Compound & Symmetry & Case & Method & Remark & Result \\
\hline
a-In-Zn-O (cation ratio In:Zn = 5:1) & - & O atom (neighbours In at 2.09 Å (which has 5 O), In at 2.21 Å (5 O), In at 2.25 Å (5 O), In at 2.29 Å (6 O); 2.47 Å from the defect) at an O vacancy with one H 3.4 Å away (charge -1; as H on metal; the missing O was bonded to 3 In and 1 Zn; the metals nearest to the vacant site are In at 1.7 Å, In at 2.0 Å, In at 2.4 Å, In at 2.5 Å and Zn at 3.7 Å) & LAK ΔSCF on r²SCAN geometries & not checked against measurements; a learned potential made the glass; the structure isn't a minimum in HSE06; it may ionize in a larger cell; metals trap two of the electrons, and in HSE06 such forms are almost never as stable as charge +1; without the cell's charged background, about 0.2 eV higher per unit of positive charge & core-level O 1s binding-energy shift (relative to its element's mean in the defect-free film) 0.12 eV \\
pristine ($\bar{1}$11) facet of m-ZrO$_{2}$ & - & C atom (bonded to 3 H and Al, and to Zr of the surface) of intact adsorbed AlMe2Cl, adsorbed at an areal density of 0.75/nm² & PBEsol ΔSCF on r²SCAN+rVV10 geometries & its lab check passed, but had no case like this & core-level C 1s binding energy (from the vacuum level of the adsorbate-free surface, calibrated to one measured line) 288.65 eV \\
the gas-phase abstraction Al(N(CH3)2)3 + O → Al(CH3NCH2)(N(CH3)2)2 + OH & - & - & transition-state theory with Eckart tunneling on ωB97M-V//ωB97X-D3(BJ) & in ωB97M-V at 300 °C it's limited by collisions, so only an upper bound; overstated, as the saddle lies below the reactants; the pair may be trapped as a complex & log10 of the reaction probability per collision (100 °C, high-pressure limit) 0.0; log10 of the reaction probability per collision (200 °C, high-pressure limit) 0.0; log10 of the reaction probability per collision (300 °C, high-pressure limit) 0.0; log10 of the reaction probability per collision (400 °C, high-pressure limit) 0.0 \\
SiHCl3 adsorbed on Si-terminated CoSi2(111) precovered with 3.4 (EtCp) per nm² & - & 1.49 nm² cell & r²SCAN+rVV10//rev-vdW-DF2 & the same calculation in rev-vdW-DF2 missed its lab check on clean surfaces; the layer has a lower arrangement that the search missed & adsorption energy (negative if bound) -0.44 eV \\
zinc blende Al$_{0.75}$Sc$_{0.25}$N with compensating cation and N vacancies on 2.08% and 2.08% of their respective sites & - & relaxed lattice parameters and positions (zero stress), one Al$_{35}$Sc$_{12}$N$_{47}$ SQS, no configurational averaging & DFT (r2SCAN) & not checked against measurements & energy relative to the wurtzite phase 124.7 meV per formula unit \\
amorphous In-Ga-Zn oxide (In:Ga:Zn = 1:3:6) & - & O atom (bonded to 2 In and 2 Zn; 2.76 Å from the defect) at interstitial H (charge +1; as a hydroxyl; nearest metals Zn at 2.3 Å, Ga at 2.5 Å, Ga at 2.6 Å, Zn at 2.7 Å and Ga at 3.1 Å) & DFT (r2SCAN) & not checked against measurements; a learned potential made the glass; without the cell's charged background, about 0.2 eV higher per unit of positive charge; with the core hole its sign may differ & initial-state O 1s binding-energy shift (relative to its element's mean in the defect-free film) 0.25 eV; initial-state O 1s binding-energy shift (relative to the same atom without the defect) 0.17 eV \\
solid Fe(C10H14O2)(CO)3 (C10H14O2 has SMILES CCCC(=O)OC1=CC=CCC1) & - & molecular crystal, space group P21/c, 4 formula units per primitive cell & r²SCAN+rVV10//rev-vdW-DF2 & the same calculation in rev-vdW-DF2 missed its lab check on differences between like compounds & static sublimation energy (no vibrations) 118.7 kJ/mol; sublimation enthalpy at 298 K 113.4 kJ/mol \\
WC & P-6m2 & interstitial Br, most stable site, Br takes a site of C and pushes that atom out, Br next to 6 W and 9 C, host C displaced off the lattice sites, Br taken from Br2 gas & DFT (r2SCAN) & not checked against measurements; the small cell strains the interstitial, raising its energy & solution energy (without zero-point energy) 10.84 eV; solution energy (with zero-point energy) 10.89 eV \\